First-principles data

We ran DFT-PBEsol on Ca1 Cd1 Cu4 O6 (P21/m) (remark: doubtful: the k-mesh, or the interpolation on it, may be too coarse) and found that its bulk modulus is 79 GPa.

We ran DFT-r2SCAN on Zr2AlO (P63/mmc) and found that its bulk modulus is 149 GPa.